Task: estimate the DFT (PBEsol) result for randomly distributed substitutional Pd on Ru sites in RuAl (ruthenium monoaluminide) in Pm-3m (11.8 per 100 lattice sites, or 24% of the Ru sites).
Answer: typical Pd–Pd nearest-neighbor distance 2.95 Å, typical nearest-neighbor distance from Pd to Ru 2.94 Å, typical nearest-neighbor distance from Pd to Al 2.59 Å, typical Ru–Ru nearest-neighbor distance 2.98 Å, typical nearest-neighbor distance from Ru to Al 2.54 Å and typical Al–Al nearest-neighbor distance 2.90 Å